DFT results

Na2SrSe2 [P-3m1] (-2% biaxial strain in the (11-20) plane) was studied in DFT (PBEsol), where its average volume per atom equals 26.4 Å³/atom. BaAg2SnSe3Te [P1] was studied in vdW-DF2 (remark: doubtful: the gap is so narrow that the bands may be inverted), where its electron effective mass equals 0.24 m0. Within HSE06 hybrid DFT, ordered Hf0.5Zr0.5Si2C3 [#8] (biaxially strained by +2% in the (001) plane, cell otherwise fixed) (remark: doubtful: two programs disagree under PBEsol) is found to have an elastic strain energy of 13.33 meV per atom. Within DFT (PBEsol), ordered Ge0.75Sn0.25S0.25Se0.75 [#8] is found to have an average distance from the Ge site to its 6 nearest neighbors of 2.797 Å. AuOSY [#67] (+2% equibiaxial strain in (001)) was studied in HSE06 hybrid DFT, where its computed band gap equals 1.21 eV. Within r2SCAN meta-GGA, GeMg6O8 [#225] (biaxially strained by +1.6% in the (001) plane, cell otherwise fixed) is found to have an electron effective mass of 0.37 m0. zinc-blende aluminum nitride (under +4.5% shear between [110] and [001]) was studied in HSE06 hybrid DFT, where its mean distance to the closest neighbouring atom equals 1.872 Å, its shortest N–neighbor distance in the first coordination shell equals 1.872 Å and its distance from nitrogen to the furthest atom in its first coordination sphere equals 1.910 Å. Within DFT (PBEsol), ordered Ta1.5Nb0.5O5 [#8] (at a pressure of 4 GPa) (remark: doubtful) is found to have a direction-averaged hole mass mh (harmonic mean) of 2.111 m0.